Simulation summary

rhombohedral Ge2MnSe4 (R-3m), at 2 gigapascals
functional: rVV10
remark: without LO-TO splitting
maximum zone-center phonon frequency (no LO-TO splitting): 264 1/cm

monoclinic NbVB8 (C2/m)
functional: HSE06
remark: without LO-TO splitting
maximum zone-center phonon frequency (no LO-TO splitting): 905 1/cm